* C_O with added H near the a-HfO2/a-In3GaZn2O8 interface, a-In3GaZn2O8 side of interface 2, d = 6.4 Å: r²SCAN (remark: one site in one model; includes a wider rearrangement of the stack; the passivant doesn't stay bonded at the defect; binding against interstitial H probably comes from the glass's unlike sites, not an attraction; not checked against measurements) energy to release H to an interstitial site 6.3 Å into amorphous In3GaZn2O8, Fermi level at mid-gap of amorphous In3GaZn2O8 0.53 eV